According to r2SCAN+rVV10, Tm(SeO3)F in No. 14 has a crystal density of 6.84 g/cc and an energy relative to the most stable decomposition products of -12 meV per atom. According to Boltzmann equation in the hybrid HSE06, Ba2CdS3 in No. 62 has a ratio of coherences' conductivity κC to total lattice thermal conductivity at 300 K (Boltzmann equation, HSE06) of 11.81 %, a κph anisotropy ratio (max/min, 300 K, HSE06-BTE) of 1.89, a HSE06 lattice thermal conductivity along the least conductive direction at 300 K of 1.00 W/(m K), a HSE06-BTE average phonon linewidth normalized by frequency at 300 K of 2.91 % and an average lattice thermal conductivity at 300 K from the Boltzmann transport equation (HSE06) of 1.38 W/(m K). At the r²SCAN level, In4Sn3O12 in P-1 shows a r2SCAN-BTE κl ∥ a at 300 K of 3.92 W/(m K), a lattice thermal conductivity along the b axis at 300 K (BTE, r2SCAN) of 3.81 W/(m K), a r2SCAN BTE lattice thermal conductivity along c at 300 K of 3.74 W/(m K), a phonon mean free path at which the normalized cumulative κL reaches 0.5 (BTE with r2SCAN, T = 300 K) of 50.4 nm, a direction-averaged phonon thermal conductivity of the isotopically pure crystal at 300 K from the Boltzmann transport equation with r2SCAN of 3.95 W/(m K) and a relative weight of four-phonon processes in the scattering of heat-conducting phonons at 300 K (r2SCAN Boltzmann transport) of 15.0 %. At the r²SCAN level, barium nickelate in No. 221 shows an energy width ΔE of the transparent range above the lowest plasmon resonance of 0.00 eV, a photon-energy span of the hyperbolic band of 0.00 eV, a chroma of 26, a CIELAB lightness of 77.7, a redness (a*) of 1 and a CIELAB b* of 26.